| Crystal | Symmetry | Case | Theory | Remark | Mean electron effective mass [electron masses] |
|---|---|---|---|---|---|
| HgCd3S3Se | P3m1 | - | DFT (PBE) | doubtful: the gap is so narrow that the bands may be inverted | 0.05 |
| BST50 | P4/mmm | - | DFT (PBEsol) | - | 0.55 |
| MgLa2O4 | I4/mmm | +2.25% shear strain between [110] and [001] | r²SCAN+D4 | - | 0.56 |
| cubic cesium lead bromide | - | +2.4% uniaxial strain along [110], other dimensions held | DFT (PBEsol) | - | 0.21 |
| zirconia | Pca2_1 | -3% biaxial strain in the (001) plane, other dimensions held | r²SCAN+rVV10 | - | 1.08 |
| molybdenum disulfide | - | sheet, -1.2% biaxial strain in its plane | DFT (PBEsol) | - | 0.72 |
| yttrium orthoaluminate | I4/mcm | - | DFT (PBE) | - | 0.67 |
| orthorhombic germanium monosulfide | Pnma | - | GLLB-SC | - | 0.28 |